Computed values

| Compound | System | Functional | Remark | Contribution of the assigned motion to the band [%] |
|---|---|---|---|---|
| β-Si3N4(0001) with 6.0 NH2/nm² and 6.0 NH/nm² | band of the symmetric Si-C stretch of CH3 bonded to Si (mixed with the Si-N stretch of N bonded to two C and Si; one mode per cell) at the reacting site after the step N-H* + SiMe2(NMe2)2 → N-SiMe2(NMe2)* + HNMe2, cell area 1.5 nm² | r²SCAN+rVV10 | the product may have lower forms | 30 |